DFT results

Formula  Space group  Theory  Result
GaPSSi  P3m1  r2SCAN+rVV10  rms atomic displacement of gallium per Cartesian direction at 298 K 0.100 angstrom; rms atomic displacement of silicon per Cartesian direction at 298 K 0.094 angstrom; rms atomic displacement of phosphorus per Cartesian direction at 298 K 0.096 angstrom; rms atomic displacement of sulfur per Cartesian direction at 298 K 0.100 angstrom
ScInIrO6  P-31c  DFT-r2SCAN  rms atomic displacement of scandium per Cartesian direction at 298 K 0.074 angstrom; rms atomic displacement of indium per Cartesian direction at 298 K 0.067 angstrom; rms atomic displacement of iridium per Cartesian direction at 298 K 0.055 angstrom; rms atomic displacement of oxygen per Cartesian direction at 298 K 0.078 angstrom
Al3Ca2H3O8  Cmce  DFT-r2SCAN  rms atomic displacement of calcium per Cartesian direction at 298 K 0.091 angstrom; rms atomic displacement of aluminum per Cartesian direction at 298 K 0.072 angstrom; rms atomic displacement of oxygen per Cartesian direction at 298 K 0.091 angstrom; rms atomic displacement of hydrogen per Cartesian direction at 298 K 0.171 angstrom
BMnO4Pb  Pnma  r2SCAN+U  rms atomic displacement of lead per Cartesian direction at 298 K 0.098 angstrom; rms atomic displacement of manganese per Cartesian direction at 298 K 0.077 angstrom; rms atomic displacement of boron per Cartesian direction at 298 K 0.085 angstrom; rms atomic displacement of oxygen per Cartesian direction at 298 K 0.097 angstrom
B6CaO18Sr6Zr  R-3  DFT-r2SCAN  rms atomic displacement of strontium per Cartesian direction at 298 K 0.092 angstrom; rms atomic displacement of calcium per Cartesian direction at 298 K 0.083 angstrom; rms atomic displacement of zirconium per Cartesian direction at 298 K 0.068 angstrom; rms atomic displacement of boron per Cartesian direction at 298 K 0.082 angstrom; rms atomic displacement of oxygen per Cartesian direction at 298 K 0.101 angstrom
Fe2La3O10  C2/m  r2SCAN+U  rms atomic displacement of lanthanum per Cartesian direction at 298 K 0.091 angstrom; rms atomic displacement of iron per Cartesian direction at 298 K 0.070 angstrom; rms atomic displacement of oxygen per Cartesian direction at 298 K 0.091 angstrom
BiCl3O3Sr3  Pnma  DFT-r2SCAN  rms atomic displacement of strontium per Cartesian direction at 298 K 0.114 angstrom; rms atomic displacement of bismuth per Cartesian direction at 298 K 0.101 angstrom; rms atomic displacement of oxygen per Cartesian direction at 298 K 0.112 angstrom; rms atomic displacement of chlorine per Cartesian direction at 298 K 0.141 angstrom
Ga2O4Zn  Imma  DFT-r2SCAN  rms atomic displacement of zinc per Cartesian direction at 298 K 0.072 angstrom; rms atomic displacement of gallium per Cartesian direction at 298 K 0.061 angstrom; rms atomic displacement of oxygen per Cartesian direction at 298 K 0.068 angstrom
La2MgO6Pd  P21/c  DFT-r2SCAN  rms atomic displacement of lanthanum per Cartesian direction at 298 K 0.072 angstrom; rms atomic displacement of magnesium per Cartesian direction at 298 K 0.069 angstrom; rms atomic displacement of palladium per Cartesian direction at 298 K 0.052 angstrom; rms atomic displacement of oxygen per Cartesian direction at 298 K 0.084 angstrom
BeBr4Tl2  P21/m  r2SCAN+rVV10  rms atomic displacement of thallium per Cartesian direction at 298 K 0.197 angstrom; rms atomic displacement of beryllium per Cartesian direction at 298 K 0.156 angstrom; rms atomic displacement of bromine per Cartesian direction at 298 K 0.173 angstrom
BaCa2OSb2Sr  I4mm  r2SCAN+rVV10  rms atomic displacement of barium per Cartesian direction at 298 K 0.098 angstrom; rms atomic displacement of strontium per Cartesian direction at 298 K 0.101 angstrom; rms atomic displacement of calcium per Cartesian direction at 298 K 0.094 angstrom; rms atomic displacement of antimony per Cartesian direction at 298 K 0.091 angstrom; rms atomic displacement of oxygen per Cartesian direction at 298 K 0.099 angstrom
ordered Cd0.25Zn0.75O  P3m1  DFT-r2SCAN  rms atomic displacement of cadmium per Cartesian direction at 298 K 0.119 angstrom; rms atomic displacement of zinc per Cartesian direction at 298 K 0.095 angstrom; rms atomic displacement of oxygen per Cartesian direction at 298 K 0.099 angstrom